Calculated properties

## MgSc2Ir [P4/mmm], (110) surface, 8.8 Å film
TM results
remark: doubtful: it includes the strain energy of another functional's geometry
surface energy per unit area: 1.40 J m⁻²

## Ag2HgSnS3Te [Cm], (010) face, 8.2 Å thick film
HSE06 hybrid DFT results
calculated smallest valence-to-conduction band gap at the same k-point: 2.166 eV